Q: What does GGA-PBEsol give for Mg-doped polar orthorhombic Hf0.5Zr0.5O2 (Pca2₁) with Mg on 6.25% of cation sites and charge-compensating vacancies on 3.12% of O sites (+2% biaxial strain relative to the polar phase's (111) plane, lowest-energy orientation for this phase, one Hf15Zr15Mg2O62 SQS cell) (remark: not checked against measurements)?
A: The min(apc, bpc, cpc) is 5.083 Å, the intermediate pseudocubic lattice constant is 5.118 Å and the longest pseudocubic lattice constant is 5.217 Å.

Task: estimate the GGA-PBEsol result for m-phase HfO2 (P21/c) containing strontium at 6.25% and tantalum at 12.5% of all cations (fully relaxed Hf26Ta4Sr2O64 supercell, one special quasi-random structure) (remark: not checked against measurements).
Answer: min(apc, bpc, cpc) 5.120 Å, intermediate pseudocubic lattice constant 5.192 Å and longest pseudocubic lattice constant 5.275 Å

Q: What does r2SCAN+rVV10 give for polar orthorhombic (Pca21) Hf0.5Zr0.5O2 with La on 12.5% of the cation sites and compensating vacancies on 3.12% of the O sites (clamped to the polar phase's (001) plane at +2% biaxial strain, in its own lowest orientation, one quasi-random Hf14Zr14La4O62 cell) (remark: not checked against measurements; the best-oriented polar phase is strongly distorted)?
A: The min(apc, bpc, cpc) is 5.061 Å, the intermediate pseudocubic lattice constant is 5.214 Å and the longest pseudocubic lattice constant is 5.393 Å.

Q: What does r²SCAN give for Ca-Mo co-doped Pbcn HfO2 (3.12 cat.% Ca, 3.12 cat.% Mo) (fully relaxed Hf30CaMoO64 supercell, one special quasi-random structure) (remark: not checked against measurements)?
A: The min(apc, bpc, cpc) is 4.908 Å, the intermediate pseudocubic lattice constant is 5.227 Å and the longest pseudocubic lattice constant is 5.750 Å.

Task: estimate the LDA result for Sc-doped antipolar orthorhombic Pbca ZrO2 with 12.5% Sc on the cation sites and 3.12% charge-compensating O vacancies on the O sites (0% biaxial strain relative to the polar phase's (001) plane, lowest-energy orientation for this phase, one Zr28Sc4O62 SQS cell) (remark: not checked against measurements).
Answer: min(apc, bpc, cpc) 5.025 Å, intermediate pseudocubic lattice constant 5.051 Å and longest pseudocubic lattice constant 5.148 Å

Task: estimate the GGA-PBEsol result for Pca2₁ Hf0.5Zr0.5O2 (0% biaxial strain relative to the polar phase's (101) plane, lowest-energy orientation for this phase, one Hf16Zr16O64 SQS cell) (remark: not checked against measurements).
Answer: min(apc, bpc, cpc) 5.034 Å, intermediate pseudocubic lattice constant 5.055 Å and longest pseudocubic lattice constant 5.242 Å

Task: estimate the r2SCAN+rVV10 result for Al/F co-substituted tetragonal Hf0.5Zr0.5O2 of space group P42/nmc, with Al on 6.25% of cation sites and F on 3.12% of anion sites (fully relaxed Hf15Zr15Al2O62F2 supercell, one special quasi-random structure) (remark: not checked against measurements).
Answer: min(apc, bpc, cpc) 5.048 Å, intermediate pseudocubic lattice constant 5.056 Å and longest pseudocubic lattice constant 5.200 Å

Q: What does r2SCAN+rVV10 give for tetragonal (P42/nmc) ZrO2 with Sn on 6.25% of the cation sites (clamped to the polar phase's (001) plane at 0% biaxial strain, in its own lowest orientation, one quasi-random Zr30Sn2O64 cell) (remark: not checked against measurements)?
A: The min(apc, bpc, cpc) is 5.057 Å, the intermediate pseudocubic lattice constant is 5.084 Å and the longest pseudocubic lattice constant is 5.275 Å.